Simulation summary

Task: estimate the r2SCAN+rVV10 result for a free-standing (010) slab of monoclinic (P21/c) HfO2 with 12 cation layers (bare) (remark: not checked against measurements).
Answer: interlayer separation Δz between cation planes 1 and 2 (plane 1 at the surface, two-face average) 2.381 Å, interlayer separation Δz between cation planes 2 and 3 (plane 1 at the surface, two-face average) 2.633 Å, interlayer separation Δz between cation planes 3 and 4 (plane 1 at the surface, two-face average) 2.580 Å, interlayer separation Δz between cation planes 4 and 5 (plane 1 at the surface, two-face average) 2.596 Å, interlayer separation Δz between cation planes 5 and 6 (plane 1 at the surface, two-face average) 2.590 Å and interlayer separation Δz between cation planes 6 and 7 (plane 1 at the surface, two-face average) 2.592 Å

Q: What does r2SCAN+rVV10 give for an unsupported (100) slab of rutile GeO2 (space group P42/mnm) containing 8 cation layers (bare) (remark: not checked against measurements)?
A: The interlayer separation Δz between cation planes 1 and 2 (plane 1 at the surface, two-face average) is 2.201 Å, the interlayer separation Δz between cation planes 2 and 3 (plane 1 at the surface, two-face average) is 2.206 Å, the interlayer separation Δz between cation planes 3 and 4 (plane 1 at the surface, two-face average) is 2.202 Å and the interlayer separation Δz between cation planes 4 and 5 (plane 1 at the surface, two-face average) is 2.200 Å.

Task: estimate the r2SCAN+rVV10 result for a free-standing (111) slab of monoclinic (P21/c) Hf0.5Zr0.5O2 with 5 cation layers (Hf and Zr in alternate planes, at +3% biaxial strain, bare) (remark: not checked against measurements).
Answer: interlayer separation Δz between cation planes 1 and 2 (plane 1 at the surface, two-face average) 2.747 Å and interlayer separation Δz between cation planes 2 and 3 (plane 1 at the surface, two-face average) 2.760 Å

Q: What does r2SCAN+rVV10 give for a free-standing (100) film of 6 cation layers cut from polar orthorhombic (Pca21) ZrO2 (polar axis c, at +3% biaxial strain, bare) (remark: not checked against measurements; it may have no barrier to the lower form; only metastable)?
A: The cation sublattice layer spacing L1–L2 (L1 at the face with the higher vacuum level E_vac) is 2.732 Å, the cation sublattice layer spacing L2–L3 (L1 at the face with the higher vacuum level E_vac) is 2.592 Å, the cation sublattice layer spacing L3–L4 (L1 at the face with the higher vacuum level E_vac) is 2.604 Å, the cation sublattice layer spacing L4–L5 (L1 at the face with the higher vacuum level E_vac) is 2.606 Å and the cation sublattice layer spacing L5–L6 (L1 at the face with the higher vacuum level E_vac) is 2.601 Å.

Q: What does r2SCAN+rVV10 give for a (11-20) slab in vacuum with 10 cation layers cleaved from bulk wurtzite ZnO (space group P6_3mc) (with 1 HCl taken up on each face per 29 Å² cell) (remark: not checked against measurements)?
A: The interlayer separation Δz between cation planes 1 and 2 (plane 1 at the surface, two-face average) is 1.581 Å, the interlayer separation Δz between cation planes 2 and 3 (plane 1 at the surface, two-face average) is 1.616 Å, the interlayer separation Δz between cation planes 3 and 4 (plane 1 at the surface, two-face average) is 1.617 Å, the interlayer separation Δz between cation planes 4 and 5 (plane 1 at the surface, two-face average) is 1.613 Å and the interlayer separation Δz between cation planes 5 and 6 (plane 1 at the surface, two-face average) is 1.618 Å.

Task: estimate the r2SCAN+rVV10 result for a freestanding (001)-oriented film of θ-phase Al2O3 (C2/m, 5 cation layers thick) (indexed on a 11.8 × 2.9 × 5.6 Å cell, bare) (remark: not checked against measurements).
Answer: cation sublattice layer spacing L1–L2 (L1 at the face with the higher vacuum level E_vac) 2.837 Å, cation sublattice layer spacing L2–L3 (L1 at the face with the higher vacuum level E_vac) 2.579 Å, cation sublattice layer spacing L3–L4 (L1 at the face with the higher vacuum level E_vac) 2.830 Å and cation sublattice layer spacing L4–L5 (L1 at the face with the higher vacuum level E_vac) 2.797 Å

Q: What does r2SCAN+rVV10 give for a free-standing brookite TiO2 nanosheet with (100) faces and 6 cation layers (indexed on a 9.2 × 5.4 × 5.1 Å cell, with 1 HF taken up on each face per 28 Å² cell) (remark: not checked against measurements)?
A: The interlayer separation Δz between cation planes 1 and 2 (plane 1 at the surface, two-face average) is 2.339 Å, the interlayer separation Δz between cation planes 2 and 3 (plane 1 at the surface, two-face average) is 2.216 Å and the interlayer separation Δz between cation planes 3 and 4 (plane 1 at the surface, two-face average) is 2.348 Å.

Q: What does r2SCAN+rVV10 give for free-standing α-Ga2O3 in the corundum structure (R-3c, (01-12) slab, thickness = 8 cation layers) (indexed on a 5.0 × 5.0 × 13.4 Å cell, with 1 HF taken up on each face per 27 Å² cell) (remark: not checked against measurements)?
A: The interlayer separation Δz between cation planes 1 and 2 (plane 1 at the surface, two-face average) is 1.528 Å, the interlayer separation Δz between cation planes 2 and 3 (plane 1 at the surface, two-face average) is 2.117 Å, the interlayer separation Δz between cation planes 3 and 4 (plane 1 at the surface, two-face average) is 1.526 Å and the interlayer separation Δz between cation planes 4 and 5 (plane 1 at the surface, two-face average) is 2.099 Å.

Q: What does r2SCAN+rVV10 give for a (0001) slab in vacuum with 4 cation layers cleaved from bulk wurtzite AlN (space group P6_3mc) (2×2 cell, with 1 × (N³⁻ added on the positive face and N³⁻ taken off on the negative face) per 33 Å² cell) (remark: not checked against measurements)?
A: The interlayer separation Δz between cation planes 1 and 2 (plane 1 at the positive polar surface) is 2.477 Å, the interlayer separation Δz between cation planes 2 and 3 (plane 1 at the positive polar surface) is 2.483 Å and the interlayer separation Δz between cation planes 3 and 4 (plane 1 at the positive polar surface) is 2.459 Å.